According to PBEsol+SOC, the SmTlSe2(11-20) surface (R-3m, No. 166) (4.2 Å thick layer) has a theoretical band gap of 0.0 eV.

According to HISS, Sc3GaO (P63/mmc, No. 194) has a density of states within about 0.4 eV of the Fermi level of 0.632 states/eV per atom.